DFT results

GGA-PBEsol run on Ni2CoSi6 (C2/c) finished: net magnetization = 0.00 μB/atom
DD-r2SCANH with spin-orbit coupling run on BeTe (F-43m) finished: offset of the lowest direct gap above the band gap computed with DD-r²SCANH = 1.73 eV
r2SCAN+rVV10 run on SnAgSbSe3 (P3m1) finished: shear modulus = 17 GPa, Young modulus = 48 GPa
r2SCAN+rVV10 run on HfZrSe2S4 (Pm), (102) surface finished: surface formation energy = 0.28 J/m^2
HSE run on Nb2TaLiNa2O6 (P6_3/mmc) finished: theoretical minimum vertical gap between the valence and conduction bands = 2.26 eV
r²SCAN run on SiO3 (C2/c) finished: enthalpy of formation = -1.84 eV per atom
r²SCAN run on Ca3As2F4 (Pmm2) finished: density = 3.74 g/cm3, energy above the convex hull of competing phases = 41 meV/atom, atomization energy per atom = 4.80 eV per atom, density of states at the Fermi level = 0.07 per eV per atom
r²SCAN run on TaY4N5 (I4/m), (310)-oriented surface finished: work function = 1.61 eV